Calculated properties

| Compound | Symmetry | System | Functional | Result |
|---|---|---|---|---|
| Li2VAlO4 | Pmmn | neutral V-on-Li antisite, 32-atom cell, from the pure elements | DFT (PBEsol) | formation energy E_f 2.8 eV |
| Co4Pd3 | C2/m | (100) face, 15.6 Å thick layer | optB86b-vdW | density of states within about 0.2 eV of the Fermi energy 1.043 states/eV per atom; spin polarization near the Fermi level -71.36 %; maximum spin magnetic moment on a single atom 1.881 μ_B |
| Hf5NbCN5 | P3m1 | Ti(Hf) (site 4 of 5), 1 out of 15 | DFT (PBE) | density of states within about 0.4 eV of the Fermi energy 0.313 states/eV per atom |
| PtNiZn2 | Pmmm | (110) face, 8.6 Å thick layer | DFT (PBEsol) | γ_surf 1.6 J/m² |